According to r2SCAN, an H atom (of a hydroxyl; nearest O at 0.983 and 1.97 Å; its O has Ga at 1.92 Å (which has 4 O), Ga at 1.92 Å (4 O)) at interstitial H (charge -1; as a hydroxyl; nearest metals Ga at 2.3 Å, Ga at 2.4 Å, Ga at 3.0 Å, Ga at 3.0 Å and Ga at 3.1 Å) in amorphous InGaZnO4 of low density (5.53 g/cm³) (remark: such values missed their lab check, which had only other elements; a learned potential made the glass; metals trap two of the electrons, and in HSE06 such forms are almost never as stable as charge +1; includes a lasting rearrangement of the glass) has a C_Q(²H) of 0.241 MHz and a η_Q of 0.10.
According to LAK on r2SCAN geometries, an H atom (of a hydroxyl; nearest O at 0.982 and 1.79 Å; its O has Zn at 2.07 Å (which has 5 O), Zn at 2.24 Å (4 O), In at 2.27 Å (6 O)) at interstitial H (charge -1; as a hydroxyl; nearest metals Zn at 2.3 Å, Zn at 2.4 Å, Ga at 2.5 Å, Ga at 2.6 Å and In at 2.6 Å) in a-In–Ga–Zn–O with cation ratio In:Ga:Zn = 3:1:1 (remark: such values missed their lab check, which had only other elements; a learned potential made the glass; it may ionize in a larger cell; metals trap two of the electrons, and in HSE06 such forms are almost never as stable as charge +1) has a C_Q(²H) of 0.237 MHz and a η_Q of 0.06.
At the r2SCAN level, an H atom (neighbours Ga at 1.53 Å (which has 4 O), In at 2.26 Å (3 O); nearest O at 2.44 and 2.54 Å) at an O vacancy holding one H (charge -1; as H on metal; the missing O was bonded to 1 In and 3 Ga; nearest metals In at 2.0 Å, Ga at 2.1 Å, Ga at 2.2 Å, Ga at 2.4 Å and Ga at 3.2 Å) in In-Ga-O in the amorphous phase (In:Ga at. ratio 1:2) (remark: such values missed their lab check, which had only other elements; a learned potential made the glass; metals trap two of the electrons, and in HSE06 such forms are almost never as stable as charge +1) shows a C_Q(²H) of 0.083 MHz and a η_Q of 0.06.
At the r2SCAN level, an H atom (of a hydroxyl; nearest O at 0.974 and 2.20 Å; its O has Ga at 2.01 Å (which has 5 O), Ga at 2.07 Å (5 O)) at interstitial H (charge +1; as a hydroxyl; nearest metals Ga at 2.5 Å, Ga at 2.6 Å, Ga at 2.6 Å, Ga at 3.2 Å and Ga at 3.3 Å) in amorphous Ga2O3 (remark: such values missed their lab check, which had only other elements; a learned potential made the glass) shows a C_Q(²H) of 0.274 MHz and a η_Q of 0.02.
According to r2SCAN, an H atom (of a hydroxyl; nearest O at 0.982 and 1.83 Å; its O has In at 2.18 Å (which has 5 O), In at 2.19 Å (5 O)) at interstitial H (charge +1; as a hydroxyl; nearest metals In at 2.6 Å, In at 2.6 Å, In at 3.0 Å, In at 3.1 Å and In at 3.2 Å) in a-In–Ga–Zn–O with cation ratio In:Ga:Zn = 10:1:1 (remark: such values missed their lab check, which had only other elements; a learned potential made the glass; includes a lasting rearrangement of the glass) has a C_Q(²H) of 0.241 MHz and a η_Q of 0.08.
According to HSE06 on r2SCAN geometries, an H atom (of a hydroxyl; nearest O at 0.972 and 2.32 Å; its O has In at 2.13 Å (which has 6 O), Ga at 2.20 Å (5 O), In at 2.25 Å (5 O)) at interstitial H (charge +1; as a hydroxyl; nearest metals In at 2.8 Å, Ga at 2.9 Å, In at 2.9 Å, In at 3.1 Å and In at 3.1 Å) in amorphous In-Ga oxide (In:Ga = 3:1) (remark: such values missed their lab check, which had only other elements; a learned potential made the glass; includes a lasting rearrangement of the glass) has a C_Q(²H) of 0.280 MHz and a η_Q of 0.01.
At the HSE06 on r2SCAN geometries level, an H atom (of a hydroxyl; nearest O at 0.970 and 2.34 Å; its O has Ga at 2.05 Å (which has 4 O), Zn at 2.07 Å (4 O), In at 2.28 Å (5 O)) at interstitial H (charge -1; as a hydroxyl; nearest metals Ga at 2.3 Å, Zn at 2.3 Å, In at 2.6 Å, Ga at 2.8 Å and Ga at 3.0 Å) in a-In–Ga–Zn–O with cation ratio In:Ga:Zn = 1:2:1 (remark: such values missed their lab check, which had only other elements; a learned potential made the glass; it may ionize in a larger cell; metals trap two of the electrons, and in HSE06 such forms are almost never as stable as charge +1) shows a C_Q(²H) of 0.291 MHz and a η_Q of 0.04.
At the HSE06 on r2SCAN geometries level, an H atom (neighbours Ga at 1.59 Å (which has 3 O), In at 2.29 Å (4 O); nearest O at 2.61 and 2.75 Å) at an O vacancy holding two H (charge 0; as two H on metals; the missing O was bonded to 2 In and 1 Ga; nearest metals Ga at 1.8 Å, In at 2.1 Å, In at 2.4 Å, Ga at 3.4 Å and Zn at 3.5 Å) in a-In–Ga–Zn–O with cation ratio In:Ga:Zn = 3:1:2 (remark: such values missed their lab check, which had only other elements; a learned potential made the glass) shows a C_Q(²H) of 0.072 MHz and a η_Q of 0.19.
According to r2SCAN, an H atom (neighbours In at 1.83 Å (which has 4 O), In at 2.23 Å (5 O); nearest O at 2.67 and 2.70 Å) at interstitial H (charge -1; as H on metal; nearest metals In at 1.8 Å, In at 2.2 Å, In at 2.8 Å, In at 3.4 Å and In at 3.5 Å) in amorphous form of In2O3 (remark: such values missed their lab check, which had only other elements; a learned potential made the glass; usually not the lowest form at this charge) has a C_Q(²H) of 0.037 MHz and a η_Q of 0.40.
At the HSE06 on r2SCAN geometries level, an H atom (neighbours Zn at 1.69 Å (which has 4 O), Zn at 1.71 Å (3 O); nearest O at 2.67 and 2.69 Å) at an O vacancy holding two H (charge 0; as two H on metals; the missing O was bonded to 1 In and 3 Zn; nearest metals Zn at 1.8 Å, In at 2.1 Å, Zn at 2.1 Å, Zn at 2.6 Å and Zn at 3.5 Å) in a-In–Ga–Zn–O with cation ratio In:Ga:Zn = 1:1:2 (remark: such values missed their lab check, which had only other elements; a learned potential made the glass) shows a C_Q(²H) of 0.073 MHz and a η_Q of 0.09.
At the HSE06 on r2SCAN geometries level, an H atom (of a hydroxyl; nearest O at 0.976 and 2.00 Å; its O has In at 2.07 Å (which has 5 O), In at 2.14 Å (6 O)) at interstitial H (charge +1; as a hydroxyl; nearest metals In at 2.6 Å, Ga at 2.6 Å, In at 2.8 Å, In at 3.1 Å and In at 3.1 Å) in a-In–Ga–Zn–O with cation ratio In:Ga:Zn = 3:2:1 (remark: such values missed their lab check, which had only other elements; a learned potential made the glass; includes a lasting rearrangement of the glass) shows a C_Q(²H) of 0.260 MHz and a η_Q of 0.04.
According to HSE06 on r2SCAN geometries, an H atom (neighbours Zn at 1.56 Å (which has 3 O); nearest O at 2.62 and 2.67 Å) at interstitial H (charge -1; as H on metal; nearest metals Zn at 1.6 Å, Ga at 2.4 Å, Zn at 2.8 Å, Zn at 2.9 Å and Zn at 3.0 Å) in a-In–Ga–Zn–O with cation ratio In:Ga:Zn = 1:3:6 (remark: such values missed their lab check, which had only other elements; a learned potential made the glass; usually not the lowest form at this charge) has a C_Q(²H) of 0.072 MHz and a η_Q of 0.02.
According to HSE06 on r2SCAN geometries, an H atom (neighbours Ga at 1.59 Å (which has 4 O); nearest O at 2.44 and 2.46 Å) at interstitial H (charge -1; as H on metal; nearest metals Ga at 1.6 Å, Ga at 2.4 Å, Zn at 2.4 Å, Zn at 2.9 Å and In at 3.2 Å) in a-In–Ga–Zn–O with cation ratio In:Ga:Zn = 5:1:6 (remark: such values missed their lab check, which had only other elements; a learned potential made the glass; usually not the lowest form at this charge) has a C_Q(²H) of 0.066 MHz and a η_Q of 0.04.
According to LAK on r2SCAN geometries, an H atom (of a hydroxyl; nearest O at 0.973 and 2.19 Å; its O has Ga at 1.86 Å (which has 4 O), In at 2.13 Å (5 O)) at interstitial H (charge +1; as a hydroxyl; nearest metals Ga at 2.3 Å, Zn at 2.7 Å, In at 2.7 Å, Ga at 2.9 Å and In at 2.9 Å) in a-In–Ga–Zn–O with cation ratio In:Ga:Zn = 1:3:2 (remark: such values missed their lab check, which had only other elements; a learned potential made the glass) has a C_Q(²H) of 0.272 MHz and a η_Q of 0.07.
According to LAK on r2SCAN geometries, an H atom (neighbours Zn at 1.60 Å (which has 3 O), In at 2.05 Å (5 O); nearest O at 2.66 and 2.81 Å) at an O vacancy holding one H (charge +1; as H on metal; the missing O was bonded to 3 In and 1 Zn; nearest metals Zn at 1.8 Å, In at 2.2 Å, In at 2.3 Å, In at 2.5 Å and In at 3.6 Å) in a-In–Ga–Zn–O with cation ratio In:Ga:Zn = 5:1:3 (remark: such values missed their lab check, which had only other elements; a learned potential made the glass) has a C_Q(²H) of 0.061 MHz and a η_Q of 0.36.
At the HSE06 on r2SCAN geometries level, an H atom (neighbours Zn at 1.64 Å (which has 3 O), In at 1.83 Å (5 O); nearest O at 2.67 and 2.83 Å) at interstitial H (charge -1; as H on metal; nearest metals Zn at 1.6 Å, In at 1.8 Å, In at 3.2 Å, In at 3.4 Å and Ga at 3.5 Å) in amorphous In-Ga-Zn oxide (In:Ga:Zn = 2:1:1) (remark: such values missed their lab check, which had only other elements; a learned potential made the glass; usually not the lowest form at this charge; includes a lasting rearrangement of the glass) shows a C_Q(²H) of 0.084 MHz and a η_Q of 0.15.
According to LAK on r2SCAN geometries, an H atom (neighbours Zn at 1.59 Å (which has 3 O), Zn at 1.75 Å (4 O); nearest O at 2.41 and 2.54 Å) at interstitial H (charge -1; as H on metal; nearest metals Zn at 1.6 Å, Zn at 1.7 Å, Ga at 2.8 Å, Zn at 3.3 Å and Ga at 3.3 Å) in a-In–Ga–Zn–O with cation ratio In:Ga:Zn = 2:1:2 (remark: such values missed their lab check, which had only other elements; a learned potential made the glass; usually not the lowest form at this charge) has a C_Q(²H) of 0.079 MHz and a η_Q of 0.25.
At the r2SCAN level, an H atom (of a hydroxyl; nearest O at 0.978 and 1.82 Å; its O has Zn at 2.01 Å (which has 4 O), Zn at 2.05 Å (5 O), In at 2.25 Å (4 O)) at interstitial H (charge -1; as a hydroxyl; nearest metals Zn at 2.3 Å, Ga at 2.5 Å, Zn at 2.6 Å, In at 2.8 Å and Zn at 2.9 Å) in a-In–Ga–Zn–O with cation ratio In:Ga:Zn = 4:2:3 (remark: such values missed their lab check, which had only other elements; a learned potential made the glass; it may ionize in a larger cell; metals trap two of the electrons, and in HSE06 such forms are almost never as stable as charge +1; includes a lasting rearrangement of the glass) shows a C_Q(²H) of 0.254 MHz and a η_Q of 0.04.
At the r2SCAN level, an H atom (of a hydroxyl; nearest O at 1.004 and 1.62 Å; its O has Ga at 1.92 Å (which has 5 O), In at 2.29 Å (6 O), In at 2.43 Å (5 O)) at interstitial H (charge -1; as a hydroxyl; nearest metals Ga at 2.4 Å, Zn at 2.6 Å, Zn at 2.6 Å, In at 2.8 Å and Ga at 2.9 Å) in a-In–Ga–Zn–O with cation ratio In:Ga:Zn = 2:2:1 (remark: such values missed their lab check, which had only other elements; a learned potential made the glass; it may ionize in a larger cell; metals trap two of the electrons, and in HSE06 such forms are almost never as stable as charge +1) shows a C_Q(²H) of 0.188 MHz and a η_Q of 0.03.
According to LAK on r2SCAN geometries, an H atom (of a hydroxyl; nearest O at 0.972 and 2.19 Å; its O has Ga at 1.86 Å (which has 4 O), Zn at 2.15 Å (4 O)) at interstitial H (charge -1; as a hydroxyl; nearest metals Ga at 2.3 Å, Zn at 2.8 Å, Ga at 3.0 Å, Ga at 3.1 Å and Ga at 3.1 Å) in Ga-Zn-O in the amorphous phase (Ga:Zn at. ratio 5:1) (remark: such values missed their lab check, which had only other elements; a learned potential made the glass; metals trap two of the electrons, and in HSE06 such forms are almost never as stable as charge +1) has a C_Q(²H) of 0.280 MHz and a η_Q of 0.06.
At the HSE06 on r2SCAN geometries level, an H atom (of a hydroxyl; nearest O at 0.968 and 2.65 Å; its O has Zn at 1.98 Å (which has 4 O), Zn at 2.00 Å (4 O), Zn at 2.13 Å (4 O)) at interstitial H (charge +1; as a hydroxyl; nearest metals Zn at 2.5 Å, Zn at 2.5 Å, Zn at 2.6 Å, Zn at 2.7 Å and Zn at 2.8 Å) in In-Zn-O in the amorphous phase (In:Zn at. ratio 1:5) (remark: such values missed their lab check, which had only other elements; a learned potential made the glass; includes a lasting rearrangement of the glass) shows a C_Q(²H) of 0.301 MHz and a η_Q of 0.02.
According to r2SCAN, an H atom (of a hydroxyl; nearest O at 1.008 and 1.67 Å; its O has In at 2.19 Å (which has 5 O), In at 2.24 Å (6 O), In at 2.32 Å (3 O)) at interstitial H (charge -1; as a hydroxyl; nearest metals In at 2.4 Å, In at 2.6 Å, In at 2.6 Å, In at 2.9 Å and In at 3.0 Å) in In-Zn-O in the amorphous phase (In:Zn at. ratio 5:1) (remark: such values missed their lab check, which had only other elements; a learned potential made the glass; it may ionize in a larger cell; metals trap two of the electrons, and in HSE06 such forms are almost never as stable as charge +1; includes a lasting rearrangement of the glass) has a C_Q(²H) of 0.177 MHz and a η_Q of 0.12.
At the LAK on r2SCAN geometries level, an H atom (of a hydroxyl; nearest O at 0.970 and 2.24 Å; its O has Ga at 1.94 Å (which has 4 O), Zn at 2.06 Å (4 O), In at 2.57 Å (6 O)) at interstitial H (charge -1; as a hydroxyl; nearest metals Ga at 2.5 Å, Zn at 2.7 Å, In at 2.8 Å, Ga at 3.4 Å and Zn at 3.6 Å) in a-In–Ga–Zn–O with cation ratio In:Ga:Zn = 1:1:4 (remark: such values missed their lab check, which had only other elements; a learned potential made the glass; metals trap two of the electrons, and in HSE06 such forms are almost never as stable as charge +1; includes a lasting rearrangement of the glass) shows a C_Q(²H) of 0.286 MHz and a η_Q of 0.02.
At the HSE06 on r2SCAN geometries level, an H atom (neighbours Ga at 1.63 Å (which has 4 O), Zn at 1.70 Å (3 O); nearest O at 2.51 and 2.57 Å) at an O vacancy holding two H (charge 0; as two H on metals; the missing O was bonded to 1 In and 2 Ga; nearest metals Ga at 1.8 Å, In at 2.1 Å, Ga at 2.5 Å, Zn at 3.3 Å and Ga at 3.4 Å) in a-In–Ga–Zn–O with cation ratio In:Ga:Zn = 2:3:1 (remark: such values missed their lab check, which had only other elements; a learned potential made the glass) shows a C_Q(²H) of 0.093 MHz and a η_Q of 0.09.